Q: What does LAK on r2SCAN geometries give for an In atom (bonded to 6 O; 3.45 Å from the defect) at interstitial H (charge -1; as a hydroxyl; nearest metals Ga at 2.5 Å, In at 2.7 Å, Ga at 2.7 Å, In at 2.9 Å and Ga at 3.1 Å) in non-crystalline In–Ga–Zn oxide with [In]:[Ga]:[Zn] = 3:1:1 (remark: such values missed their lab check, which had only other elements; a learned potential made the glass; it may ionize in a larger cell; metals trap two of the electrons, and in HSE06 such forms are almost never as stable as charge +1; includes a lasting rearrangement of the glass; the sign means little, as η is near 1)?
A: The ¹¹⁵In quadrupole coupling C_Q (eQV_zz/h) is 225 MHz.